Task: estimate the r2SCAN result for trigonal In₃Te₂S (P3̄m1).
Answer: electronic density of states near the Fermi level (within about 0.2 eV) 0.414 states/eV per atom

Task: estimate the SCAN result for orthorhombic ZrWC₂ (Pmm2) (uniaxially strained by -1% along [001]).
Answer: electronic density of states near the Fermi level (within about 0.2 eV) 0.683 states/eV per atom and ⟨vF⟩ 3.100 10⁵ m/s